Relaxed structures from a DFT study of O on As's site at the As core of the 30° Shockley partial in BAs (F-43m)

They can include metastable forms and reference structures, such as a clean host or a free molecule. Learned potentials proposed many of the starting structures, and made any amorphous part.

The defect in the dipole's cell (As287B288O), relaxed in r2SCAN:
576
Lattice="18.0959 -16.6167 0.8433 17.1672 16.6167 -0.6945 0 0 13.5337" pbc="T T T"
As 10.554 7.942 -0.267
B 12.526 8.629 -0.17
B 24.258 8.661 -0.213
B 14.551 3.09 -0.058
As 14.512 5.164 -0.114
As 20.396 5.182 -0.094
B 16.472 5.858 -0.093
B 22.336 5.884 -0.139
As 16.461 7.933 -0.107
As 22.32 7.95 -0.149
B 18.419 8.625 -0.103
As 12.546 10.715 -0.149
As 18.431 10.698 -0.08
B 14.523 11.395 -0.089
B 20.386 11.392 -0.098
As 18.503 2.412 -0.021
B 20.44 3.111 -0.048
As 14.576 13.472 -0.02
As 20.422 13.462 -0.041
B 16.552 14.165 0.001
B 12.67 0.32 0.072
B 18.586 0.339 0.064
B 22.655 -2.41 0.224
As 10.711 -0.412 0.163
B 10.913 -2.46 0.276
As 24.712 -5.859 0.38
B 9.01 -5.186 0.394
As 8.984 -3.099 0.408
As 26.689 -3.02 0.421
As 7.086 -5.903 0.5
B 26.684 -5.135 0.471
B 5.204 -2.473 0.619
As 5.415 -0.4 0.712
B 28.71 -2.376 0.772
B 3.459 0.333 0.777
As 34.785 -0.357 0.961
B 32.866 0.351 1.014
As 3.58 2.414 0.995
B 5.585 3.058 1.067
As 5.613 5.158 1.145
As 28.857 -0.296 1.155
B 29.116 3.187 1.294
As 29.139 5.238 1.322
B 7.586 5.845 1.32
B 25.251 5.919 1.441
As 25.237 7.97 1.446
B 9.567 8.654 1.39
As 9.62 2.344 1.514
As 27.182 2.523 1.486
As 11.554 5.157 1.499
As 23.32 5.198 1.539
As 13.513 7.938 1.539
As 21.431 2.421 1.645
B 11.585 3.075 1.572
B 23.358 3.129 1.581
As 17.463 5.171 1.608
B 13.52 5.857 1.559
B 19.412 5.863 1.597
As 19.393 7.932 1.585
B 15.479 8.626 1.581
B 21.34 8.623 1.556
As 15.495 10.704 1.605
As 21.341 10.685 1.578
B 17.46 11.393 1.621
B 21.529 0.348 1.728
As 15.561 2.407 1.656
B 17.509 3.099 1.656
As 17.504 13.469 1.682
B 19.464 14.162 1.671
B 17.759 -13.478 1.841
As 13.715 -0.365 1.778
As 19.594 -0.351 1.759
As 25.398 -0.296 1.752
B 15.653 0.335 1.752
As 15.799 -14.174 1.853
As 17.803 -11.405 1.906
B 19.767 -10.719 1.922
As 19.783 -8.643 1.95
B 15.867 -7.946 1.946
As 15.849 -5.877 1.934
B 17.797 -5.188 1.923
As 17.748 -3.115 1.872
B 13.828 -2.435 1.883
B 19.694 -2.424 1.869
B 9.768 0.288 1.872
B 13.916 -10.697 1.957
As 13.919 -8.634 1.976
B 21.748 -7.958 1.992
As 21.74 -5.877 1.974
B 11.942 -5.206 1.988
B 23.702 -5.177 2.036
As 11.905 -3.142 1.95
As 23.667 -3.096 1.965
B 25.621 -2.36 2.021
As 25.696 -8.67 2.14
B 10.017 -7.96 2.059
As 10.003 -5.901 2.06
As 27.679 -5.86 2.207
B 6.115 -5.25 2.224
B 8.044 -2.53 2.179
B 27.168 0.57 2.174
As 6.125 -3.202 2.274
B 29.665 -5.197 2.374
As 29.709 -3.115 2.449
B 31.712 -2.442 2.522
As 2.427 -0.362 2.468
B 0.494 0.346 2.523
B 6.258 0.322 2.476
As 8.053 -0.547 2.622
As 31.909 -0.355 2.691
B 30.03 0.35 2.776
As 6.538 2.379 2.788
As 30.084 2.455 2.928
B 28.167 5.931 3.032
B 8.568 3.025 3.105
B 26.208 3.289 3.138
As 8.574 5.131 3.063
As 26.206 5.294 3.131
As 10.552 7.946 3.118
B 10.55 5.848 3.154
B 22.34 5.872 3.244
As 22.319 7.934 3.234
B 12.526 8.634 3.216
B 24.264 8.623 3.172
As 12.544 10.721 3.238
As 12.621 2.395 3.305
As 24.325 2.459 3.278
B 14.569 3.099 3.328
B 20.445 3.105 3.334
As 14.521 5.172 3.27
As 20.398 5.175 3.288
B 16.477 5.862 3.291
As 16.462 7.935 3.277
B 18.417 8.623 3.281
As 18.426 10.696 3.304
B 14.52 11.398 3.299
B 20.377 11.384 3.285
As 20.407 13.456 3.341
B 18.602 0.338 3.441
B 24.361 0.368 3.39
As 18.507 2.411 3.36
As 14.568 13.476 3.371
B 16.543 14.166 3.391
As 18.716 -14.181 3.518
B 20.694 -13.49 3.538
As 16.664 -0.354 3.46
As 22.474 -0.338 3.459
B 12.776 0.324 3.475
B 14.852 -13.465 3.572
As 14.883 -11.396 3.629
As 20.742 -11.415 3.612
B 16.834 -10.709 3.608
As 16.844 -8.637 3.633
B 18.799 -7.951 3.637
As 18.784 -5.877 3.624
B 14.866 -5.191 3.625
B 20.74 -5.19 3.646
As 14.822 -3.121 3.577
As 20.693 -3.116 3.588
B 10.929 -2.468 3.65
B 16.758 -2.426 3.551
B 22.641 -2.409 3.611
As 10.87 -0.385 3.551
B 22.72 -10.744 3.672
As 22.738 -8.653 3.696
As 10.999 -8.637 3.738
B 12.944 -7.949 3.679
As 12.927 -5.888 3.669
B 24.709 -7.958 3.797
As 24.714 -5.86 3.762
B 9.049 -5.287 3.795
As 9.035 -3.259 3.796
As 26.704 -3.034 3.798
As 7.093 -5.941 3.883
B 26.69 -5.141 3.852
B 5.18 -2.468 3.991
B 27.231 0.566 4
B 28.738 -2.393 4.134
As 5.234 -0.369 4.117
B 3.348 0.346 4.201
As 34.767 -0.357 4.367
As 28.991 -0.319 4.417
B 32.84 0.35 4.422
As 3.55 2.428 4.388
B 5.553 3.107 4.463
As 5.597 5.183 4.54
B 29.135 3.197 4.645
As 27.214 2.516 4.718
As 29.144 5.245 4.697
B 7.581 5.85 4.705
B 9.565 8.658 4.776
As 9.64 2.354 4.889
As 11.561 5.163 4.88
As 23.317 5.195 4.933
B 13.525 5.86 4.942
B 25.249 5.915 4.856
As 13.515 7.939 4.922
As 25.239 7.961 4.855
B 21.34 8.619 4.938
As 25.524 -0.281 5.012
As 15.574 2.409 5.043
As 21.425 2.42 5.038
B 11.602 3.083 4.951
B 17.517 3.101 5.041
B 23.352 3.129 4.974
As 17.467 5.173 4.991
B 19.414 5.863 4.98
As 19.394 7.931 4.968
B 15.481 8.625 4.964
As 15.496 10.701 4.988
As 21.34 10.682 4.957
B 17.458 11.389 5.005
B 15.689 0.336 5.145
B 21.507 0.346 5.137
As 17.501 13.463 5.066
B 19.455 14.16 5.055
As 15.792 -14.174 5.244
B 17.753 -13.478 5.229
As 13.771 -0.364 5.174
As 19.58 -0.352 5.163
B 9.884 0.308 5.231
As 17.801 -11.405 5.291
B 13.92 -10.695 5.338
B 19.765 -10.718 5.307
As 19.782 -8.641 5.333
B 15.867 -7.946 5.33
As 15.848 -5.877 5.319
B 17.796 -5.188 5.308
As 11.92 -3.147 5.329
As 17.747 -3.116 5.259
As 23.68 -3.084 5.344
B 13.844 -2.437 5.266
B 19.691 -2.425 5.257
As 13.921 -8.634 5.361
B 21.749 -7.956 5.375
As 21.743 -5.873 5.356
B 11.95 -5.215 5.372
B 23.708 -5.17 5.417
B 25.646 -2.347 5.385
As 25.695 -8.666 5.524
B 10.029 -7.989 5.459
As 10.024 -5.95 5.46
B 8.065 -2.594 5.502
As 8.068 -0.567 5.497
As 27.676 -5.856 5.595
B 6.115 -5.255 5.596
As 6.122 -3.203 5.637
B 29.659 -5.189 5.764
As 29.696 -3.103 5.845
B 6.259 0.322 5.804
B 31.694 -2.434 5.915
As 2.384 -0.362 5.872
B 0.481 0.348 5.923
As 31.82 -0.342 6.108
B 29.864 0.384 6.199
As 6.542 2.382 6.152
As 30.035 2.468 6.319
As 8.575 5.13 6.442
B 28.175 5.912 6.424
B 8.575 3.022 6.481
B 26.269 3.118 6.512
As 26.241 5.202 6.511
B 10.552 5.847 6.535
As 10.553 7.945 6.5
B 22.335 5.877 6.629
As 22.318 7.94 6.618
B 12.527 8.632 6.598
B 24.258 8.643 6.553
As 12.546 10.717 6.619
B 24.509 0.38 6.74
As 12.626 2.398 6.688
As 18.503 2.411 6.749
As 24.347 2.441 6.654
B 14.574 3.101 6.712
B 20.44 3.108 6.721
As 14.524 5.174 6.654
As 20.395 5.178 6.674
B 16.479 5.863 6.675
As 16.463 7.936 6.661
B 18.419 8.624 6.665
As 18.427 10.697 6.687
B 14.523 11.396 6.68
B 20.379 11.384 6.666
As 14.574 13.473 6.75
As 20.412 13.456 6.718
As 22.554 -0.339 6.82
B 12.794 0.327 6.849
B 18.588 0.338 6.838
B 16.547 14.166 6.773
As 18.712 -14.179 6.906
B 20.683 -13.48 6.929
B 16.756 -2.427 6.94
As 10.897 -0.382 6.921
As 16.657 -0.355 6.861
B 14.831 -13.473 6.962
As 14.875 -11.399 7.016
As 20.737 -11.408 7
B 16.831 -10.713 6.995
As 16.843 -8.639 7.019
B 18.8 -7.952 7.022
As 18.786 -5.877 7.009
B 14.866 -5.192 7.013
B 20.744 -5.189 7.03
As 14.821 -3.122 6.967
As 20.699 -3.112 6.971
B 10.939 -2.465 7.016
B 22.654 -2.41 6.991
B 22.713 -10.729 7.063
As 10.998 -8.648 7.138
As 22.735 -8.646 7.085
B 12.943 -7.954 7.067
As 12.925 -5.891 7.058
As 24.711 -5.857 7.147
B 24.708 -7.956 7.182
B 9.052 -5.283 7.162
B 26.684 -5.134 7.239
As 9.045 -3.255 7.153
As 26.689 -3.02 7.189
As 7.093 -5.929 7.261
B 5.188 -2.472 7.362
B 28.71 -2.375 7.54
As 5.262 -0.374 7.484
B 3.364 0.343 7.573
As 34.779 -0.357 7.747
B 32.863 0.351 7.794
As 3.554 2.425 7.766
B 5.556 3.097 7.838
As 28.859 -0.296 7.923
As 5.599 5.177 7.921
B 29.117 3.187 8.066
As 29.139 5.238 8.096
B 7.581 5.845 8.086
B 25.251 5.92 8.212
As 25.238 7.971 8.219
B 9.566 8.654 8.158
As 9.64 2.35 8.266
As 27.182 2.524 8.255
B 11.596 3.082 8.332
As 11.559 5.161 8.263
As 23.32 5.198 8.308
B 13.523 5.86 8.325
As 13.515 7.94 8.307
B 15.481 8.627 8.349
B 21.342 8.625 8.322
As 21.346 10.688 8.338
As 8.062 -0.552 8.409
As 15.565 2.407 8.432
As 21.431 2.421 8.414
B 17.512 3.1 8.429
B 23.358 3.13 8.35
As 17.465 5.172 8.377
B 19.413 5.864 8.366
As 19.395 7.933 8.353
As 15.497 10.705 8.373
B 17.461 11.393 8.389
B 19.468 14.162 8.437
As 19.594 -0.351 8.532
As 25.398 -0.295 8.519
B 15.662 0.336 8.545
B 21.528 0.348 8.498
As 17.507 13.469 8.451
As 15.798 -14.174 8.626
B 17.756 -13.478 8.615
As 17.748 -3.115 8.644
B 19.695 -2.424 8.64
As 13.727 -0.365 8.579
B 9.871 0.297 8.566
As 17.802 -11.405 8.678
B 13.916 -10.698 8.728
B 19.766 -10.719 8.696
As 13.919 -8.634 8.748
As 19.782 -8.642 8.72
B 15.867 -7.946 8.716
As 15.849 -5.877 8.705
As 21.739 -5.877 8.744
B 17.797 -5.188 8.693
As 11.91 -3.141 8.71
As 23.667 -3.096 8.733
B 13.834 -2.435 8.652
B 21.748 -7.959 8.764
B 11.944 -5.205 8.756
B 23.702 -5.177 8.805
B 8.069 -2.533 8.831
B 25.62 -2.36 8.789
As 25.696 -8.669 8.907
B 10.018 -7.958 8.852
As 10.005 -5.899 8.859
B 27.168 0.57 8.941
As 27.678 -5.86 8.975
B 6.121 -5.246 8.974
As 6.142 -3.197 9.004
B 29.664 -5.197 9.143
As 29.708 -3.115 9.218
B 6.368 0.302 9.161
B 31.712 -2.442 9.292
As 2.437 -0.364 9.272
B 0.501 0.344 9.322
As 31.908 -0.356 9.465
B 30.029 0.349 9.548
As 6.552 2.365 9.518
As 30.084 2.453 9.698
As 8.573 5.123 9.824
B 28.166 5.936 9.808
B 8.555 3.011 9.854
B 26.209 3.29 9.907
As 26.206 5.297 9.901
B 10.545 5.839 9.918
As 10.551 7.941 9.885
B 24.267 8.644 9.94
As 24.325 2.46 10.046
As 14.514 5.166 10.038
B 22.342 5.88 10.012
As 16.462 7.934 10.044
As 22.323 7.947 10.002
B 12.524 8.63 9.983
B 18.419 8.626 10.048
As 12.544 10.718 10.006
B 20.388 11.392 10.047
As 12.598 2.384 10.074
As 18.508 2.412 10.131
B 14.556 3.092 10.099
B 20.446 3.108 10.104
As 20.401 5.18 10.057
B 16.473 5.86 10.059
As 18.433 10.699 10.07
B 14.521 11.396 10.067
As 14.571 13.474 10.14
As 20.428 13.461 10.098
As 16.661 -0.353 10.242
As 22.476 -0.338 10.226
B 18.601 0.34 10.218
B 24.362 0.368 10.158
B 16.548 14.165 10.161
As 18.719 -14.181 10.295
B 14.853 -13.466 10.343
B 20.698 -13.491 10.319
B 16.754 -2.425 10.323
As 10.735 -0.403 10.322
B 12.695 0.321 10.263
As 14.884 -11.396 10.399
As 20.743 -11.417 10.387
B 16.835 -10.71 10.379
As 16.845 -8.638 10.403
B 18.8 -7.951 10.407
As 12.922 -5.88 10.442
As 18.785 -5.878 10.393
B 14.864 -5.188 10.397
B 20.74 -5.19 10.415
As 14.815 -3.118 10.351
As 20.694 -3.116 10.357
B 10.921 -2.456 10.393
B 22.641 -2.409 10.379
B 22.722 -10.748 10.454
As 22.74 -8.656 10.473
As 10.996 -8.629 10.52
B 12.942 -7.943 10.451
As 24.714 -5.861 10.53
B 24.71 -7.96 10.566
As 7.093 -5.91 10.648
B 9.015 -5.186 10.575
B 26.689 -5.142 10.619
As 8.994 -3.097 10.556
As 26.703 -3.035 10.566
B 5.213 -2.476 10.731
B 27.229 0.565 10.767
B 28.737 -2.394 10.902
As 5.437 -0.411 10.864
B 3.487 0.329 10.976
As 34.771 -0.357 11.147
As 28.987 -0.32 11.185
B 32.842 0.349 11.198
As 3.589 2.413 11.156
B 5.595 3.054 11.234
As 5.616 5.153 11.316
B 29.135 3.195 11.412
As 27.214 2.515 11.485
As 29.145 5.242 11.464
B 7.588 5.843 11.472
B 9.566 8.655 11.543
As 11.527 5.124 11.646
B 25.249 5.925 11.624
As 25.236 7.977 11.622
As 9.534 2.262 11.651
B 11.547 3.015 11.717
B 23.353 3.133 11.741
As 23.318 5.201 11.7
B 13.505 5.836 11.708
B 19.416 5.87 11.747
As 13.505 7.925 11.689
As 19.401 7.943 11.735
B 15.475 8.617 11.731
B 21.353 8.643 11.705
As 21.361 10.718 11.724
As 25.524 -0.281 11.779
As 15.562 2.408 11.811
As 21.428 2.422 11.805
B 17.511 3.102 11.809
As 17.466 5.175 11.759
As 15.496 10.697 11.755
B 17.462 11.389 11.771
As 17.515 13.464 11.831
B 19.48 14.158 11.818
As 13.71 -0.362 11.949
As 19.585 -0.35 11.931
B 15.653 0.337 11.917
B 21.51 0.348 11.904
As 15.795 -14.175 12.014
B 17.757 -13.479 12.001
As 17.746 -3.116 12.027
B 13.82 -2.432 12.036
B 19.691 -2.424 12.025
B 9.507 0.121 12.019
As 17.803 -11.406 12.061
B 13.919 -10.693 12.106
B 19.767 -10.719 12.078
As 13.92 -8.631 12.128
As 19.784 -8.642 12.102
B 21.75 -7.957 12.145
B 15.867 -7.944 12.098
As 15.848 -5.876 12.087
As 21.744 -5.874 12.125
B 11.936 -5.194 12.14
B 17.796 -5.187 12.075
As 11.889 -3.128 12.098
As 23.681 -3.084 12.111
B 10.013 -7.948 12.228
As 9.995 -5.884 12.231
B 23.709 -5.171 12.185
B 25.646 -2.347 12.152
As 25.697 -8.671 12.29
B 8.056 -2.218 12.283
O 8.065 -0.606 12.285
As 27.675 -5.858 12.361
B 6.15 -5.198 12.363
As 6.157 -3.114 12.407
B 29.658 -5.191 12.531
B 6.641 0.133 12.544
As 29.696 -3.104 12.612
As 2.454 -0.367 12.628
B 31.694 -2.435 12.681
B 0.525 0.344 12.682
As 31.814 -0.342 12.874
As 6.627 2.296 12.92
B 29.861 0.383 12.965
As 30.035 2.466 13.085
As 8.58 5.131 13.211
B 28.173 5.916 13.182
B 8.58 3.032 13.259
B 26.269 3.12 13.278
As 26.241 5.204 13.275
B 10.549 5.843 13.304
As 24.347 2.441 13.42
B 24.511 0.38 13.506
As 12.589 2.383 13.453
As 16.653 -0.354 13.617
As 22.556 -0.338 13.586
As 18.729 -14.182 13.671
B 14.83 -13.472 13.727
B 20.705 -13.491 13.693
As 14.812 -3.12 13.73
As 20.7 -3.111 13.736
B 16.75 -2.426 13.703
As 14.875 -11.399 13.781
As 20.747 -11.416 13.765
B 16.83 -10.712 13.761
B 22.724 -10.743 13.828
As 16.843 -8.638 13.784
B 18.8 -7.951 13.788
B 12.94 -7.949 13.83
As 12.92 -5.884 13.82
As 18.787 -5.876 13.775
B 14.862 -5.19 13.776
B 20.744 -5.187 13.796
As 22.74 -8.653 13.851
As 10.995 -8.642 13.891
B 24.71 -7.959 13.948
